Tl2CuCl2F2 (space group Cmce) by r2SCAN+rVV10 => energy above hull 4 meV/atom, cohesive energy 3.39 eV/atom, density 6.53 g/cm³, formation energy with spin-orbit coupling -1.445 eV/atom
α-quartz SiO₂ (space group P3₂21, #154), hafnium–nitrogen defect pair (Hf_Si–N_O) by r²SCAN => lowest energy found relative to the nearest pair (charge -1, 3.53 Å apart) -0.68 eV, lowest energy found relative to the nearest pair (charge -1, 3.62 Å apart) -0.83 eV
SiSe₂ (space group I-42d, #122), silicon-site arsenic (As_Si) by r2SCAN+rVV10 with HSE06 band edges (remark: further charges may be stable) => transition level above valence band (+1/0) 1.23 eV, transition level below conduction band (+1/0) 2.05 eV, transition level above valence band (0/-1) 1.58 eV, transition level below conduction band (0/-1) 1.70 eV, transition level above valence band (-1/-3) 3.24 eV, transition level below conduction band (-1/-3) 0.03 eV
ordered In₀.₅Ga₁.₅O₃ (space group Cm, #8), indium on the gallium site (In_Ga), Wyck. 2a, frac. coords. 0.79 0 0.25, most defect-favoring growth limit by r2SCAN with HSE06 band edges (remark: The perfect crystal gains by a distortion that a defect or a carrier set off in another calculation, so it is probably unstable at 0 K, and these numbers are for the undistorted form) => formation energy with Fermi level at valence band top (charge 0) 0.01 eV
FeSi-type RuSi (space group P2₁3, #198), (111) facet, top layer half a layer of Ru, then 3 Si, from the bulk band edges by HSE06 => ionization energy 4.9 eV
MgBeS2 (space group I-42d), Be vacancy, in the growth that favours it most by r2SCAN with HSE06 band edges (remark: further charges may be stable) => formation energy with Fermi level at valence band top (charge +2) 0.87 eV, formation energy with Fermi level at valence band top (charge 0) 2.57 eV, formation energy with Fermi level at valence band top (charge -1) 3.76 eV, formation energy with Fermi level at valence band top (charge -2) 5.98 eV
TiAs₂O₇ (space group C2/c, #15) by r²SCAN => energy above hull 0.0 meV/atom, cohesive energy 4.92 eV/atom, density 4.07 g/cm³
Ge2Te3 (space group R-3m) by r2SCAN+rVV10 => exfoliation energy 22.3 meV/Å², exfoliation energy 61 meV/atom, exfoliation energy from a better stacking 24.4 meV/Å², layer states at Fermi level 0.48 per eV per atom, layer work function 4.97 eV
BaPdS2 (space group Cmcm), (130) surface, ending in S over BaS by r2SCAN+rVV10 => outer atoms move out from slab middle (S) -0.10 Å
alpha-Al₂O₃ (space group R-3c, #167), silicon–vacancy defect pair (Si_Al–V_O) by HSE06 (remark: Si_Al–v_O(-3) can rearrange into a lower defect; Si_Al–v_O can rearrange into a lower defect; some electrons of Si_Al(-3) may be the host's own) => binding energy (positive if they attract) (Fermi level at the conduction band's bottom) 2.61 eV
wolframite-type GaTaO₄, gallium vacancy (V_Ga) diffusion, ion charge: 3, path: the easiest by r2SCAN on a learned potential's paths => migration barrier 2.29 eV
EuAuIn4 (space group Cmcm), (112) surface, ending in In over Au by r²SCAN => outer atoms move out from slab middle (In) 0.12 Å
famatinite Cu3SbS4 (space group I-42m), dilute F solute on S's site by r²SCAN (remark: with a chemical potential of 0.0 eV for the replaced atom) => heat of solution from its element -2.03 eV
AsTeAt (space group P3m1, #156) by r2SCAN+rVV10 => formation energy -0.1 eV/atom
ScSb₀.₂₃₃As₀.₇₆₇ (space group Fm-3m, #225), randomly mixed alloy by r2SCAN+rVV10 => volume 21 Å³/atom
enstatite (MgSiO₃), silicon-site aluminum (Al_Si), 8c site at fractional coordinates (0.2, 0.03, 0.84), growth optimized for forming this defect by r2SCAN with HSE06 band edges => formation energy with Fermi level in mid gap 0.05 eV
Cu₃Sb₀.₁₂₅As₀.₈₇₅S₄ (space group I-42m, #121), randomly mixed alloy by HSE06 => calculated band gap 0.7 eV
CrTeCl (space group P3m1, #156) by HSE06 => calculated layer band gap 1.02 eV
ordered Mg₀.₅Zn₀.₅Se (space group Cm, #8), magnesium interstitial (Mgᵢ), growth conditions most conducive to defect formation by r2SCAN+rVV10 with HSE06 band edges (remark: further charges may be stable) => formation energy with Fermi level at valence band top (charge +2) -1.52 eV
gamma′-Fe₃PtN, neutral nitrogen monovacancy (V_N), N-rich conditions by r²SCAN => formation energy 0.7 eV
Mn₀.₅Ca₁.₅SiO₄ (space group Pnma, #62), randomly mixed alloy by HSE06 => calculated band gap 4.4 eV
Ba₄CaMg (space group P4/mmm, #123), (101) facet, top layer Ba, then Ba and, on the other side, top layer Ba, then CaMg by r²SCAN => mean surface energy 0.40 J/m², mean tensile surface stress averaged over directions 0.2 N/m
Ba₂B₁₀O₁₇ (space group P-1, #2) by r²SCAN => energy above hull 0.0 meV/atom, cohesive energy 6.71 eV/atom, density 3.47 g/cm³
Co₃Ga₂Al (space group P4/mmm, #123), (001) facet, top layer half a layer of Ga, then Co and Al by r²SCAN => work function 4.5 eV